With GGA-PBEsol, we obtain for FeNi4Pd4 (#139) (ε_biax = +3% in the (110) plane, all other strains zero) a magnetic moment of 0.79 μB per atom.

With vdW-DF2, we obtain for AsClSe (#11) a hole mass (harmonic mean over directions) of 1.851 m_e, a shear modulus (Hill average) of 10.77 GPa, a Young's modulus (Hill average) of 27.81 GPa, a median energy of the optical transitions of 3.468 eV and a Poisson's ratio (Hill average) of 0.291.

Calculations on CuOF (C2/m) with HSE06 hybrid DFT yield a calculated band gap of 0.00 eV.

With r2SCAN meta-GGA, we obtain for F5LuMg (#15) a volume of 13.6 Å³ per atom.